DFT results

Q: What does r²SCAN+rVV10 give for the (310) face of orthorhombic BaPt3Zn2 (space group Cmcm, #63)?
A: The surface energy is 1.17 J m-2.

Task: estimate the DFT (LDA) result for the (100) face of monoclinic manganese tetraboride (MnB4) (space group P2_1/c, #14) (no spin).
Answer: surface energy 2.28 J m-2

Q: What does r²SCAN+rVV10 give for the (210) face of orthorhombic Ag2BaS2 (space group Pnma, #62)?
A: The surface energy is 0.66 J m-2.

Q: What does r²SCAN+rVV10 give for the (100) face of orthorhombic germanium(II) telluride (GeTe) (space group Pnma, #62)?
A: The surface energy is 0.23 J m-2.

Task: estimate the DFT (r2SCAN) result for the (2-1-12) face of trigonal LaO6PtTa (space group P312, #149).
Answer: surface energy 1.26 J m-2

Task: estimate the DFT (r2SCAN) result for the (111) surface of Fe8NiRh3 (space group P4/mmm).
Answer: surface energy 2.42 J m-2

Task: estimate the r²SCAN+rVV10 result for the (100) face of tetragonal Al2BiS4 (space group P4/nnc, #126).
Answer: surface energy 0.39 J m-2

Q: What does DFT (r2SCAN) give for the (21-30) face of hexagonal BiPd (space group P6_3/mmc, #194)?
A: The surface energy is 0.76 J m-2.

Q: What does DFT (r2SCAN) give for the (100) face of orthorhombic C2N4Si5 (space group Cmc2_1, #36)?
A: The surface energy is 2.85 J m-2.

Task: estimate the r²SCAN+rVV10 result for the (131) surface of CaPdO3 (space group Cmcm).
Answer: surface energy 1.86 J m-2

Q: What does DFT (r2SCAN) give for the (100) face of tetragonal CCa4OPb2Y2 (space group P4/mmm, #123)?
A: The surface energy is 1.07 J m-2.

Task: estimate the DFT (r2SCAN) result for the (10-10) face of rhombohedral cadmium aluminum oxide (CdAl2O4) (space group R-3, #148).
Answer: surface energy 1.38 J m-2

Task: estimate the DFT (r2SCAN) result for the (112) face of tetragonal AlGa2Nb (space group I4/mmm, #139).
Answer: surface energy 1.53 J m-2

Task: estimate the DFT (r2SCAN) result for the (121) surface of TaNiRuB2 (space group Imm2) (no spin).
Answer: surface energy 2.95 J m-2

Task: estimate the r²SCAN+rVV10 result for the (210) face of cubic Be4Se3Te (space group P-43m, #215).
Answer: surface energy 1.08 J m-2

Q: What does DFT (r2SCAN) give for the (121) face of tetragonal AlCu2LiS4 (space group I-4, #82)?
A: The surface energy is 0.51 J m-2.

Task: estimate the DFT (r2SCAN) result for the (100) face of orthorhombic Cd4OS3 (space group Pmn2_1, #31).
Answer: surface energy 0.49 J m-2

Task: estimate the r²SCAN+U result for the (0001) face of rhombohedral BaCa2O6W (space group R3, #146) (remark: may be polar).
Answer: surface energy 1.09 J m-2

Q: What does r²SCAN+rVV10 give for the (118) face of orthorhombic As8CdGa6Li2Zn (space group Pmm2, #25)?
A: The surface energy is 0.76 J m-2.

Task: estimate the DFT (r2SCAN) result for the (0001) face of trigonal CoMn3Pd2 (space group P-3m1, #164).
Answer: surface energy 1.92 J m-2

Task: estimate the DFT (r2SCAN) result for the (10-1) surface of TiSnF6 (space group P1).
Answer: surface energy 0.17 J m-2

Q: What does DFT (LDA) give for the (211) face of cubic ErHg2In (space group Fm-3m, #225)?
A: The surface energy is 0.88 J m-2.

Task: estimate the DFT (r2SCAN) result for the (10-10) face of hexagonal SiSn (space group P6_3mc, #186).
Answer: surface energy 0.86 J m-2

Task: estimate the DFT (r2SCAN) result for the (11-22) surface of Ba3WC3 (space group P63) (remark: perhaps lowered by a distortion).
Answer: surface energy 0.37 J m-2